Simulation summary

HSE gives Zn2CuAg in Imma (remark: doubtful: the cell and its end members may not have kept one structure) a mixing enthalpy with respect to Fd-3m ZnAg and Fd-3m ZnCu of 23.62 meV per atom.